Calculated properties

amorphous-phase InGaZnO<sub>4</sub>, In atom (neighbours O at 2.11, 2.14, 2.15, 2.15, 2.18 and 2.34 Å; nearest metal Ga at 3.07 Å; 4.5 Å from the defect) at interstitial H (charge 0; as H on metal; nearest metals Zn at 1.7 Å, In at 2.1 Å, In at 2.7 Å, In at 3.1 Å and Ga at 3.3 Å); LAK on r2SCAN geometries (remark: a learned potential made the glass; the structure isn't a minimum in HSE06; this form is never the stable one in HSE06); N<sub>s</sub>↑ − N<sub>s</sub>↓ in the atom's PAW sphere: -0.002 electrons; p component of the local spin magnetization in the PAW sphere: 0.002 electrons; d component of the site-projected spin magnetisation (PAW sphere): 0.005 electrons